PBEsol+DMFT predicts that HfNbZn6 (P4/mmm) has a largest lasting magnetic moment of any d shell in the paramagnetic regime of 0.206 μB, a max. instantaneous d moment of 1.779 μB and a m*/m_band of 1.065.